Relaxed structures from a DFT study of Pt on Hf's site in HfZrO4 (P21)

They can include metastable forms and reference structures, such as a clean host or a free molecule. Learned potentials proposed many of the starting structures, and made any amorphous part.

A periodic cell (Hf31O128PtZr32), relaxed in r2SCAN:
192
Lattice="10.1016 -10.1551 -0.0009 -10.1016 -10.1551 0.0009 -10.097 0 -10.5312" pbc="T T T"
Hf -13.952 -15.256 -10.368
Hf -8.933 -15.212 -10.358
Hf -13.982 -10.146 -10.36
Hf -8.925 -10.144 -10.363
Hf -3.877 -10.145 -10.366
Hf -13.983 -5.081 -10.367
Hf -8.924 -5.061 -10.36
Pt -18.959 -10.379 -10.1
O -7.893 -1.973 -9.87
O -7.897 -16.997 -9.814
O -12.945 -11.94 -9.825
O -7.895 -11.948 -9.831
O -2.83 -11.938 -9.818
O -12.95 -6.872 -9.832
O -7.904 -6.871 -9.843
O -2.845 -6.882 -9.837
O -10.202 -19.034 -9.439
O -10.299 -13.95 -9.327
O -5.244 -13.957 -9.335
O -15.351 -8.883 -9.311
O -10.298 -8.874 -9.35
O -5.239 -8.882 -9.333
O -10.3 -3.792 -9.314
O -5.223 -3.821 -9.336
O -10.297 -16.504 -9.124
O -5.234 -16.501 -9.127
O -15.336 -11.433 -9.134
O -10.276 -11.414 -9.127
O -5.226 -11.424 -9.123
O -0.15 -11.43 -9.09
O -10.283 -6.335 -9.136
O -5.23 -6.347 -9.126
O -12.988 -14.531 -8.605
O -7.946 -14.512 -8.6
O -2.898 -14.523 -8.612
O -12.998 -9.444 -8.613
O -7.936 -9.441 -8.616
O -2.869 -9.427 -8.616
O -7.942 -4.393 -8.595
O -7.944 -19.659 -8.547
Zr -8.928 -17.757 -8.089
Zr -13.953 -12.695 -8.065
Zr -8.915 -12.677 -8.061
Zr -3.866 -12.686 -8.063
Zr -13.969 -7.598 -8.067
Zr -8.916 -7.6 -8.072
Zr -3.86 -7.598 -8.072
Zr -8.89 -2.578 -7.998
Zr -11.279 -15.22 -7.728
Zr -6.238 -15.225 -7.739
Zr -16.28 -10.155 -7.711
Zr -11.287 -10.143 -7.741
Zr -6.231 -10.14 -7.735
Zr -1.2 -10.134 -7.71
Zr -11.291 -5.067 -7.74
Zr -6.217 -5.077 -7.728
O -7.209 -17.078 -7.2
O -12.255 -11.993 -7.185
O -7.209 -11.976 -7.184
O -2.137 -11.977 -7.197
O -12.26 -6.899 -7.201
O -7.199 -6.91 -7.197
O -2.158 -6.903 -7.182
O -7.186 -1.839 -7.192
O -9.916 -13.954 -6.663
O -4.872 -13.958 -6.676
O -14.955 -8.876 -6.654
O -9.922 -8.882 -6.711
O -4.863 -8.879 -6.672
O 0.162 -8.873 -6.696
O -9.923 -3.812 -6.654
O -4.863 -3.803 -6.664
O -9.9 -16.494 -6.468
O -4.86 -16.492 -6.468
O -14.945 -11.417 -6.462
O -9.91 -11.418 -6.458
O -4.848 -11.417 -6.464
O -9.903 -6.338 -6.473
O -4.853 -6.338 -6.461
O 0.203 -11.422 -6.447
O -7.25 -14.493 -5.964
O -2.205 -14.476 -5.975
O -12.307 -9.41 -5.982
O -7.247 -9.405 -5.97
O -2.208 -9.412 -5.96
O 2.854 -9.409 -5.975
O -7.257 -4.322 -5.97
O -2.197 -4.333 -5.958
Hf -6.226 -17.763 -5.438
Hf -11.269 -12.689 -5.425
Hf -6.221 -12.689 -5.435
Hf -1.175 -12.686 -5.423
Hf -11.275 -7.608 -5.449
Hf -6.222 -7.611 -5.433
Hf -1.178 -7.604 -5.434
Hf -6.211 -2.539 -5.425
Hf -8.93 -15.221 -5.095
Hf -3.875 -15.225 -5.099
Hf -8.919 -10.154 -5.113
Hf -13.971 -10.141 -5.087
Hf -3.898 -10.139 -5.085
Hf 1.18 -10.145 -5.098
Hf -8.925 -5.08 -5.088
Hf -3.871 -5.078 -5.088
O -2.853 -17.024 -4.578
O -7.893 -11.956 -4.56
O -2.849 -11.935 -4.57
O 2.212 -11.941 -4.569
O -7.893 -6.861 -4.582
O -2.856 -6.879 -4.557
O 2.201 -6.867 -4.569
O -2.833 -1.78 -4.552
O -10.281 -8.889 -4.162
O -5.245 -13.953 -4.071
O -0.188 -13.947 -4.066
O -5.258 -8.873 -4.058
O -0.194 -8.874 -4.079
O 4.846 -8.878 -4.07
O -5.239 -3.801 -4.061
O -0.193 -3.796 -4.058
O -5.231 -16.494 -3.867
O -0.196 -16.49 -3.869
O -5.241 -11.408 -3.856
O -0.176 -11.412 -3.858
O 4.881 -11.419 -3.86
O -5.23 -6.339 -3.853
O -0.187 -6.336 -3.865
O -10.261 -11.419 -3.837
O -2.894 -19.572 -3.357
O -2.885 -14.502 -3.36
O -7.95 -14.52 -3.338
O 2.16 -14.522 -3.339
O -7.959 -9.451 -3.34
O -2.905 -9.442 -3.336
O 2.155 -9.445 -3.346
O -2.89 -4.364 -3.341
Zr -3.869 -17.749 -2.797
Zr -8.901 -12.67 -2.782
Zr -3.863 -12.673 -2.809
Zr 1.188 -12.674 -2.797
Zr -8.936 -7.603 -2.81
Zr -3.886 -7.614 -2.782
Zr 1.18 -7.6 -2.803
Zr -3.855 -2.528 -2.792
Zr -6.239 -15.229 -2.475
Zr -1.183 -15.205 -2.463
Zr -11.288 -10.126 -2.489
Zr -1.187 -10.137 -2.471
Zr 3.868 -10.141 -2.473
Zr -6.24 -5.079 -2.455
Zr -1.18 -5.053 -2.463
Zr -6.29 -10.162 -2.437
O -2.205 -16.986 -1.914
O -7.177 -12.019 -1.925
O -2.152 -11.976 -1.926
O 2.9 -11.982 -1.924
O -7.218 -6.919 -1.913
O -2.166 -6.896 -1.925
O 2.892 -6.917 -1.934
O -2.122 -1.852 -1.917
O -10.125 -8.729 -1.615
O -4.855 -13.971 -1.418
O 0.182 -13.931 -1.4
O -4.937 -8.897 -1.389
O 0.17 -8.867 -1.413
O 5.22 -8.879 -1.412
O -4.868 -3.81 -1.404
O 0.184 -3.768 -1.395
O -4.872 -16.498 -1.197
O 0.196 -16.451 -1.195
O -4.832 -11.428 -1.203
O 0.196 -11.4 -1.2
O 5.259 -11.422 -1.199
O -4.87 -6.358 -1.187
O 0.195 -6.32 -1.204
O -9.885 -11.326 -1.108
O -2.202 -14.462 -0.698
O 2.843 -14.482 -0.697
O -2.224 -9.395 -0.71
O 2.845 -9.412 -0.705
O 7.858 -9.401 -0.713
O 2.868 -4.368 -0.702
O -2.2 -4.335 -0.695
O -7.332 -9.458 -0.623
Hf -1.157 -17.784 -0.22
Hf -6.157 -12.73 -0.197
Hf -1.171 -12.676 -0.171
Hf 3.877 -12.689 -0.17
Hf -6.274 -7.637 -0.15
Hf -1.177 -7.6 -0.177
Hf 3.872 -7.614 -0.173
Hf -1.173 -2.523 -0.168

A periodic cell (Hf31O128PtZr32, charge +2, atomic moments summing to 1.8 μB), relaxed in r2SCAN:
192
Lattice="10.1016 -10.1551 -0.0009 -10.1016 -10.1551 0.0009 -10.097 0 -10.5312" pbc="T T T"
Hf -13.959 -15.261 -10.368
Hf -8.942 -15.219 -10.361
Hf -13.999 -10.158 -10.359
Hf -8.937 -10.146 -10.357
Hf -3.887 -10.137 -10.367
Hf -13.97 -5.054 -10.362
Hf -8.934 -5.061 -10.358
Pt -18.982 -10.353 -10.086
O -7.925 -1.925 -9.86
O -7.901 -17.038 -9.804
O -7.906 -11.953 -9.826
O -12.958 -11.93 -9.827
O -2.818 -11.922 -9.8
O -12.968 -6.869 -9.828
O -7.914 -6.863 -9.84
O -2.857 -6.878 -9.834
O -10.168 -19.05 -9.474
O -10.308 -13.965 -9.325
O -5.247 -13.954 -9.327
O -15.446 -8.903 -9.33
O -10.323 -8.878 -9.349
O -5.247 -8.881 -9.333
O -10.302 -3.777 -9.301
O -5.23 -3.825 -9.336
O -10.308 -16.531 -9.123
O -5.245 -16.494 -9.142
O -15.353 -11.442 -9.136
O -10.288 -11.421 -9.118
O -5.231 -11.421 -9.123
O -0.113 -11.406 -9.061
O -10.297 -6.329 -9.137
O -5.24 -6.348 -9.124
O -12.996 -14.53 -8.606
O -7.958 -14.532 -8.601
O -2.901 -14.516 -8.611
O -13.047 -9.443 -8.611
O -7.947 -9.438 -8.612
O -2.863 -9.415 -8.619
O -7.938 -4.378 -8.601
O -7.997 -19.713 -8.528
Zr -8.942 -17.735 -8.053
Zr -13.957 -12.705 -8.064
Zr -8.926 -12.685 -8.06
Zr -3.882 -12.684 -8.059
Zr -13.967 -7.594 -8.056
Zr -8.93 -7.601 -8.071
Zr -3.873 -7.596 -8.07
Zr -8.892 -2.609 -7.954
Zr -11.292 -15.222 -7.728
Zr -6.247 -15.215 -7.73
Zr -16.263 -10.178 -7.676
Zr -1.244 -10.152 -7.673
Zr -11.307 -10.144 -7.74
Zr -6.243 -10.142 -7.738
Zr -11.3 -5.07 -7.734
Zr -6.219 -5.08 -7.724
O -7.218 -17.077 -7.201
O -12.266 -11.994 -7.183
O -7.22 -11.981 -7.183
O -2.148 -11.977 -7.181
O -12.276 -6.9 -7.198
O -7.214 -6.907 -7.191
O -2.168 -6.901 -7.173
O -7.19 -1.841 -7.182
O -9.925 -13.96 -6.662
O -4.877 -13.962 -6.674
O -14.961 -8.877 -6.652
O -9.935 -8.888 -6.714
O -4.871 -8.884 -6.676
O 0.145 -8.881 -6.707
O -4.871 -3.804 -6.658
O -9.934 -3.825 -6.64
O -9.903 -16.498 -6.469
O -4.873 -16.495 -6.475
O -14.952 -11.417 -6.458
O -4.857 -11.423 -6.466
O -9.916 -6.345 -6.47
O -4.862 -6.338 -6.457
O -9.921 -11.419 -6.448
O 0.192 -11.437 -6.428
O -7.259 -14.493 -5.97
O -2.214 -14.481 -5.971
O -12.317 -9.409 -5.984
O -7.259 -9.406 -5.955
O 2.834 -9.408 -5.993
O -7.274 -4.315 -5.971
O -2.205 -4.336 -5.957
O -2.212 -9.41 -5.948
Hf -6.232 -17.764 -5.431
Hf -11.28 -12.694 -5.424
Hf -6.227 -12.703 -5.446
Hf -1.182 -12.698 -5.403
Hf -11.283 -7.614 -5.444
Hf -6.233 -7.609 -5.439
Hf -1.184 -7.596 -5.427
Hf -6.217 -2.548 -5.41
Hf -8.938 -15.222 -5.096
Hf -3.883 -15.233 -5.1
Hf -8.936 -10.158 -5.113
Hf 1.17 -10.156 -5.086
Hf -13.973 -10.14 -5.078
Hf -3.898 -10.146 -5.101
Hf -8.935 -5.086 -5.083
Hf -3.877 -5.082 -5.082
O -2.864 -17.027 -4.575
O -2.853 -11.937 -4.565
O 2.209 -11.941 -4.558
O -7.897 -6.858 -4.571
O 2.194 -6.865 -4.57
O -7.874 -11.937 -4.544
O -2.867 -6.888 -4.548
O -2.831 -1.77 -4.541
O -10.276 -8.887 -4.159
O -5.25 -13.957 -4.069
O -0.191 -13.95 -4.052
O -5.261 -8.889 -4.076
O -0.207 -8.877 -4.081
O 4.835 -8.882 -4.07
O -5.246 -3.809 -4.053
O -0.194 -3.794 -4.059
O -5.243 -16.497 -3.869
O -0.21 -16.488 -3.868
O -5.229 -11.425 -3.872
O 4.88 -11.424 -3.854
O -0.195 -6.335 -3.869
O -10.251 -11.419 -3.817
O -0.185 -11.413 -3.846
O -5.237 -6.353 -3.844
O -2.9 -19.562 -3.357
O -2.891 -14.506 -3.358
O -7.95 -14.509 -3.347
O 2.152 -14.528 -3.333
O -2.93 -9.452 -3.328
O -7.95 -9.442 -3.297
O 2.148 -9.443 -3.348
O -2.891 -4.359 -3.339
Zr -3.887 -17.747 -2.797
Zr -8.897 -12.683 -2.79
Zr -3.845 -12.694 -2.806
Zr 1.181 -12.672 -2.787
Zr -8.947 -7.583 -2.81
Zr -3.882 -7.623 -2.783
Zr 1.17 -7.603 -2.8
Zr -3.856 -2.527 -2.784
Zr -6.246 -15.234 -2.476
Zr -1.185 -15.196 -2.458
Zr -6.241 -10.203 -2.546
Zr -11.301 -10.116 -2.496
Zr -1.198 -10.138 -2.467
Zr 3.859 -10.145 -2.469
Zr -6.244 -5.072 -2.463
Zr -1.18 -5.05 -2.47
O -2.215 -16.982 -1.912
O -7.194 -11.983 -1.905
O -2.157 -11.977 -1.919
O 2.896 -11.988 -1.915
O -7.223 -6.937 -1.881
O -2.177 -6.884 -1.925
O 2.876 -6.908 -1.931
O -2.114 -1.841 -1.909
O -10.134 -8.722 -1.619
O -4.873 -13.963 -1.413
O 0.182 -13.93 -1.387
O -5.053 -8.895 -1.383
O 0.147 -8.863 -1.411
O 5.208 -8.878 -1.411
O -4.875 -3.806 -1.399
O 0.178 -3.751 -1.393
O -4.885 -16.494 -1.198
O 0.188 -16.449 -1.199
O -4.848 -11.424 -1.215
O 0.183 -11.397 -1.193
O 5.258 -11.422 -1.193
O -4.848 -6.339 -1.191
O 0.184 -6.311 -1.206
O -9.88 -11.285 -1.071
O -2.215 -14.457 -0.701
O 2.848 -14.505 -0.687
O -2.272 -9.373 -0.721
O 2.829 -9.41 -0.706
O 7.851 -9.392 -0.716
O -2.197 -4.315 -0.692
O 2.846 -4.34 -0.708
O -7.567 -9.495 -0.606
Hf -1.188 -17.774 -0.243
Hf -6.158 -12.74 -0.196
Hf -1.176 -12.678 -0.162
Hf 3.869 -12.689 -0.166
Hf -1.188 -7.594 -0.18
Hf 3.857 -7.615 -0.171
Hf -1.187 -2.529 -0.163
Hf -6.205 -7.526 -0.136

A periodic cell (Hf31O128PtZr32, charge -2), relaxed in r2SCAN:
192
Lattice="10.1016 -10.1551 -0.0009 -10.1016 -10.1551 0.0009 -10.097 0 -10.5312" pbc="T T T"
Hf -13.978 -15.231 -10.362
Hf -3.862 -10.164 -10.358
Hf -13.984 -10.141 -10.374
Hf -8.922 -10.136 -10.364
Hf -13.944 -5.058 -10.356
Hf -8.909 -15.184 -10.347
Pt -18.971 -9.26 -10.344
Hf -8.904 -5.071 -10.347
O -12.957 -11.951 -9.834
O -2.865 -11.962 -9.844
O -7.905 -11.93 -9.836
O -12.926 -6.872 -9.833
O -7.904 -6.926 -9.85
O -2.83 -6.865 -9.825
O -7.893 -2.191 -9.796
O -7.728 -16.787 -9.729
O -5.248 -13.96 -9.353
O -10.304 -13.934 -9.319
O -15.327 -8.857 -9.324
O -10.292 -8.877 -9.33
O -5.249 -8.881 -9.34
O -10.306 -3.849 -9.334
O -5.241 -3.815 -9.326
O -0.413 -8.857 -9.209
O -10.233 -16.472 -9.14
O -5.154 -16.484 -9.094
O -0.299 -11.53 -9.05
O -15.346 -11.413 -9.14
O -10.292 -11.402 -9.139
O -5.251 -11.42 -9.126
O -10.28 -6.359 -9.129
O -5.219 -6.352 -9.126
O -7.928 -19.541 -8.584
O -12.988 -14.52 -8.607
O -2.887 -14.522 -8.599
O -7.936 -14.424 -8.594
O -12.99 -9.45 -8.613
O -7.947 -9.456 -8.6
O -2.943 -9.488 -8.576
O -7.995 -4.539 -8.533
Zr -8.919 -17.736 -8.055
Zr -13.975 -12.68 -8.072
Zr -3.871 -12.683 -8.076
Zr -8.924 -12.643 -8.058
Zr -13.946 -7.605 -8.05
Zr -8.902 -7.594 -8.069
Zr -3.852 -7.624 -8.064
Zr -8.928 -2.517 -8.127
Zr -6.255 -15.235 -7.765
Zr -11.277 -15.213 -7.732
Zr -16.326 -10.15 -7.733
Zr -1.171 -10.185 -7.736
Zr -11.282 -10.132 -7.736
Zr -6.227 -10.134 -7.729
Zr -11.264 -5.056 -7.739
Zr -6.232 -5.081 -7.731
O -7.217 -17.043 -7.158
O -12.258 -11.983 -7.196
O -7.215 -11.958 -7.176
O -12.239 -6.905 -7.189
O -7.177 -6.941 -7.189
O -2.147 -6.901 -7.196
O -7.217 -1.796 -7.174
O -2.205 -12.001 -7.145
O -4.888 -13.964 -6.691
O -9.922 -13.939 -6.66
O -14.967 -8.88 -6.664
O -9.915 -8.869 -6.678
O -4.867 -8.875 -6.661
O -9.923 -3.795 -6.66
O -4.864 -3.796 -6.667
O 0.207 -8.866 -6.644
O -9.905 -16.476 -6.462
O -4.853 -16.499 -6.456
O -14.948 -11.411 -6.476
O -9.906 -11.398 -6.48
O -4.864 -11.417 -6.463
O -9.889 -6.336 -6.464
O -4.843 -6.34 -6.458
O 0.175 -11.403 -6.442
O -7.257 -14.482 -5.967
O -2.199 -14.5 -5.961
O -12.301 -9.404 -5.971
O -7.246 -9.404 -5.959
O -2.2 -9.397 -5.96
O 2.855 -9.404 -5.97
O -7.238 -4.33 -5.956
O -2.197 -4.331 -5.968
Hf -6.221 -17.759 -5.43
Hf -11.271 -12.675 -5.439
Hf -6.233 -12.687 -5.433
Hf -1.174 -12.689 -5.438
Hf -11.265 -7.605 -5.435
Hf -6.211 -7.612 -5.429
Hf -1.167 -7.61 -5.439
Hf -6.231 -2.523 -5.45
Hf -8.925 -15.207 -5.074
Hf -3.878 -15.228 -5.104
Hf -3.87 -10.154 -5.098
Hf -13.974 -10.144 -5.091
Hf -8.927 -10.139 -5.096
Hf 1.171 -10.142 -5.102
Hf -3.873 -5.065 -5.091
Hf -8.929 -5.047 -5.108
O -2.841 -17.028 -4.568
O -7.904 -11.933 -4.559
O 2.199 -11.949 -4.564
O -7.889 -6.854 -4.573
O -2.845 -6.869 -4.571
O 2.204 -6.861 -4.561
O -2.858 -1.799 -4.576
O -2.842 -11.943 -4.549
O -5.24 -13.957 -4.077
O -0.195 -13.945 -4.061
O -10.286 -8.861 -4.083
O -5.235 -8.878 -4.064
O -0.197 -8.87 -4.058
O 4.852 -8.876 -4.069
O -5.254 -3.798 -4.07
O -0.203 -3.781 -4.046
O -5.217 -16.502 -3.86
O -0.177 -16.476 -3.868
O -10.306 -11.4 -3.919
O -5.228 -11.419 -3.872
O -0.177 -11.41 -3.852
O 4.863 -11.414 -3.874
O -5.227 -6.336 -3.853
O -0.181 -6.329 -3.861
O -2.898 -19.604 -3.352
O -7.945 -14.524 -3.331
O -2.886 -14.519 -3.348
O 2.154 -14.518 -3.345
O -7.939 -9.431 -3.339
O -2.888 -9.44 -3.342
O 2.154 -9.439 -3.348
O -2.895 -4.37 -3.341
Zr -3.853 -17.77 -2.799
Zr -3.872 -12.676 -2.798
Zr 1.185 -12.671 -2.797
Zr -8.947 -12.63 -2.756
Zr -8.904 -7.573 -2.818
Zr -3.858 -7.599 -2.796
Zr 1.183 -7.594 -2.798
Zr -3.878 -2.523 -2.797
Zr -6.236 -15.229 -2.478
Zr -1.179 -15.204 -2.462
Zr -11.275 -10.19 -2.458
Zr -6.231 -10.154 -2.455
Zr -1.184 -10.139 -2.465
Zr 3.867 -10.134 -2.474
Zr -6.233 -5.051 -2.466
Zr -1.174 -5.048 -2.444
O -2.155 -17.035 -1.924
O -7.177 -12.013 -1.94
O -2.15 -11.987 -1.925
O 2.889 -11.966 -1.929
O -7.209 -6.88 -1.904
O -2.149 -6.904 -1.923
O 2.915 -6.938 -1.944
O -2.218 -1.816 -1.904
O -9.971 -8.843 -1.497
O -4.852 -13.972 -1.414
O 0.173 -13.934 -1.402
O -4.826 -8.868 -1.405
O 0.186 -8.878 -1.407
O 5.23 -8.882 -1.412
O -4.869 -3.793 -1.409
O 0.217 -3.822 -1.378
O -9.976 -11.469 -1.329
O -4.837 -16.506 -1.201
O 0.223 -16.469 -1.194
O -4.828 -11.41 -1.218
O 0.196 -11.407 -1.197
O 5.225 -11.408 -1.202
O -4.849 -6.323 -1.185
O 0.208 -6.344 -1.196
O -2.2 -14.484 -0.693
O 2.838 -14.433 -0.727
O -7.114 -9.387 -0.719
O -2.189 -9.418 -0.693
O 2.853 -9.417 -0.704
O 7.881 -9.385 -0.707
O 2.906 -4.437 -0.694
O -2.185 -4.328 -0.702
Hf -1.173 -17.757 -0.183
Hf -6.242 -12.721 -0.186
Hf -1.18 -12.676 -0.17
Hf 3.874 -12.672 -0.17
Hf -6.21 -7.579 -0.159
Hf -1.16 -7.607 -0.168
Hf 3.886 -7.615 -0.178
Hf -1.099 -2.475 -0.153

A periodic cell (Hf31O128PtZr32, charge -4), relaxed in r2SCAN:
192
Lattice="10.1016 -10.1551 -0.0009 -10.1016 -10.1551 0.0009 -10.097 0 -10.5312" pbc="T T T"
Hf -13.954 -15.248 -10.364
Hf -8.933 -15.142 -10.375
Hf -13.927 -10.159 -10.389
Hf -3.859 -10.172 -10.363
Hf -8.904 -10.127 -10.373
Hf -13.966 -5.08 -10.353
Hf -8.893 -5.036 -10.344
O -8.119 -2.479 -10.042
O -2.906 -11.997 -9.867
O -7.895 -6.919 -9.864
O -7.866 -16.798 -9.832
O -12.896 -11.961 -9.825
O -7.891 -11.924 -9.844
O -12.913 -6.859 -9.836
O -2.833 -6.889 -9.84
Pt -18.075 -10.644 -9.664
O -15.202 -8.884 -9.401
O -5.251 -13.961 -9.348
O -10.299 -13.886 -9.318
O -10.262 -8.862 -9.348
O -5.239 -8.881 -9.347
O -10.342 -3.868 -9.315
O -5.241 -3.831 -9.319
O -0.307 -8.744 -9.163
O -5.198 -16.496 -9.066
O -10.272 -16.39 -9.146
O -0.4 -11.554 -9.085
O -15.218 -11.469 -9.122
O -10.258 -11.378 -9.147
O -5.249 -11.42 -9.125
O -10.264 -6.355 -9.134
O -5.211 -6.358 -9.124
O -7.56 -19.043 -8.734
O -12.984 -14.542 -8.607
O -2.902 -14.536 -8.587
O -7.931 -14.431 -8.599
O -2.924 -9.496 -8.589
O -12.929 -9.444 -8.624
O -7.926 -9.447 -8.614
O -7.993 -4.552 -8.518
Zr -8.947 -17.683 -8.12
Zr -3.846 -12.677 -8.076
Zr -8.902 -12.637 -8.063
Zr -13.954 -7.623 -8.071
Zr -8.885 -7.582 -8.082
Zr -3.827 -7.622 -8.08
Zr -8.938 -2.531 -8.129
Zr -13.931 -12.703 -8.049
Zr -16.357 -10.246 -7.785
Zr -1.103 -10.121 -7.793
Zr -11.265 -15.188 -7.72
Zr -6.24 -15.208 -7.731
Zr -11.253 -10.125 -7.746
Zr -6.206 -10.123 -7.736
Zr -11.269 -5.063 -7.738
Zr -6.219 -5.081 -7.718
O -12.224 -11.979 -7.194
O -7.197 -11.948 -7.18
O -7.159 -6.952 -7.202
O -12.234 -6.916 -7.199
O -2.144 -6.882 -7.192
O -7.135 -1.994 -7.198
O -7.248 -16.947 -7.121
O -2.196 -11.99 -7.146
O -9.901 -13.926 -6.657
O -4.869 -13.947 -6.667
O -14.951 -8.872 -6.687
O -9.895 -8.863 -6.703
O -4.842 -8.873 -6.668
O -4.834 -3.816 -6.653
O 0.271 -8.851 -6.641
O -9.918 -3.79 -6.645
O -9.923 -16.451 -6.451
O -4.844 -16.49 -6.451
O -14.928 -11.428 -6.461
O -9.883 -11.4 -6.49
O -4.846 -11.399 -6.468
O 0.198 -11.39 -6.472
O -9.883 -6.332 -6.465
O -4.832 -6.344 -6.454
O -2.193 -14.493 -5.961
O 2.869 -9.459 -6.009
O -12.287 -9.409 -5.977
O -7.224 -9.402 -5.979
O -2.169 -9.385 -5.979
O -2.19 -4.313 -5.958
O -7.249 -14.442 -5.943
O -7.207 -4.393 -5.924
Hf -6.219 -17.776 -5.481
Hf -1.162 -12.676 -5.457
Hf -11.252 -12.664 -5.431
Hf -6.212 -12.658 -5.427
Hf -11.25 -7.606 -5.441
Hf -6.205 -7.608 -5.427
Hf -1.158 -7.603 -5.444
Hf -6.205 -2.553 -5.434
Hf -8.907 -15.208 -5.079
Hf -3.871 -15.221 -5.097
Hf -13.971 -10.138 -5.106
Hf -8.907 -10.135 -5.117
Hf -3.846 -10.139 -5.106
Hf 1.179 -10.129 -5.116
Hf -8.918 -5.069 -5.085
Hf -3.86 -5.073 -5.087
O -2.821 -17.015 -4.573
O 2.212 -11.95 -4.591
O -7.896 -11.94 -4.563
O -2.824 -11.932 -4.552
O -7.878 -6.865 -4.578
O -2.825 -6.864 -4.567
O 2.215 -6.874 -4.567
O -2.846 -1.796 -4.578
O -5.239 -13.947 -4.066
O -0.193 -13.946 -4.063
O -10.268 -8.878 -4.136
O -5.221 -8.869 -4.069
O -0.186 -8.861 -4.062
O 4.852 -8.879 -4.088
O -5.229 -3.808 -4.062
O -0.187 -3.781 -4.05
O -5.208 -16.502 -3.87
O -10.294 -11.399 -3.931
O -5.204 -11.411 -3.887
O -0.164 -11.403 -3.875
O 4.877 -11.411 -3.868
O -0.165 -6.326 -3.854
O -0.158 -16.496 -3.847
O -5.21 -6.334 -3.845
O -2.888 -19.588 -3.361
O -7.933 -9.443 -3.398
O -2.86 -9.429 -3.358
O 2.166 -9.44 -3.363
O -7.945 -14.549 -3.317
O -2.89 -14.508 -3.342
O 2.168 -14.494 -3.347
O -2.878 -4.366 -3.34
Zr -3.838 -17.762 -2.804
Zr -3.868 -12.659 -2.806
Zr 1.2 -12.666 -2.819
Zr -8.94 -12.626 -2.76
Zr -8.89 -7.63 -2.766
Zr -3.866 -7.6 -2.776
Zr 1.201 -7.587 -2.805
Zr -3.862 -2.52 -2.797
Zr -6.222 -15.233 -2.483
Zr -1.177 -15.222 -2.462
Zr -11.239 -10.151 -2.456
Zr -1.16 -10.122 -2.479
Zr 3.881 -10.124 -2.484
Zr -6.245 -10.125 -2.419
Zr -6.228 -5.057 -2.445
Zr -1.17 -5.054 -2.444
O -7.148 -12.041 -1.955
O 2.935 -6.957 -1.96
O -2.187 -17.002 -1.913
O -2.153 -11.951 -1.929
O 2.895 -11.953 -1.942
O -2.136 -6.908 -1.924
O -7.22 -6.811 -1.917
O -2.218 -1.815 -1.903
O -10.089 -8.742 -1.555
O -4.85 -13.947 -1.399
O 0.174 -13.916 -1.421
O -4.78 -8.892 -1.427
O 0.212 -8.864 -1.415
O 5.241 -8.874 -1.421
O -4.857 -3.792 -1.4
O 0.205 -3.821 -1.386
O -9.96 -11.454 -1.343
O -4.837 -16.496 -1.204
O 0.201 -16.439 -1.181
O -4.833 -11.411 -1.209
O 0.217 -11.391 -1.216
O 5.226 -11.402 -1.212
O -4.872 -6.342 -1.162
O 0.226 -6.331 -1.192
O -7.235 -9.227 -0.899
O -2.195 -14.46 -0.693
O 2.835 -14.399 -0.729
O -2.144 -9.409 -0.703
O 2.87 -9.412 -0.711
O 7.88 -9.411 -0.691
O 2.953 -4.5 -0.694
O -2.197 -4.351 -0.703
Hf -1.115 -17.816 -0.166
Hf -6.216 -12.735 -0.186
Hf -1.156 -12.659 -0.188
Hf 3.887 -12.669 -0.173
Hf -1.144 -7.591 -0.167
Hf 3.897 -7.606 -0.183
Hf -1.113 -2.481 -0.172
Hf -6.311 -7.66 -0.11
